Simulation summary

[DFT-r2SCAN] tetragonal La5Cu2Ag [I4/mcm]: number of 5d electrons per lanthanum atom in filled states = 2.3, EF-referenced center of mass of the occupied La 5d partial DOS = -1.34 eV, number of 4f electrons per lanthanum atom in filled states = 0.1, EF-referenced center of mass of the occupied La 4f partial DOS = -1.14 eV, number of 3d electrons per copper atom in filled states = 9.7, EF-referenced center of mass of the occupied Cu 3d partial DOS = -3.19 eV
[r²SCAN+rVV10] BaLa2S4 [I-42d]: number of 5p electrons per barium atom in filled states = 6.0, Ba 5p-band center vs. VBM (occupied states) = -11.57 eV, number of 5d electrons per lanthanum atom in filled states = 1.8, number of 4f electrons per lanthanum atom in filled states = 0.2, La 4f-band center vs. VBM (occupied states) = -1.22 eV, number of 3p electrons per sulfur atom in filled states = 4.9
[r²SCAN+rVV10] triclinic C10H5FN2 [P-1]: number of 2p electrons per carbon atom in filled states = 2.7, C 2p-band center vs. VBM (occupied states) = -4.90 eV, number of 1s electrons per hydrogen atom in filled states = 0.7, H 1s-band center vs. VBM (occupied states) = -5.76 eV, number of 2p electrons per nitrogen atom in filled states = 3.5, N 2p-band center vs. VBM (occupied states) = -3.14 eV
[r²SCAN+rVV10] orthorhombic PbVO3Cl [Pnma]: number of 2p electrons per oxygen atom in filled states = 4.7, O 2p-band center vs. VBM (occupied states) = -2.58 eV, number of 3p electrons per chlorine atom in filled states = 5.4, Cl 3p-band center vs. VBM (occupied states) = -1.35 eV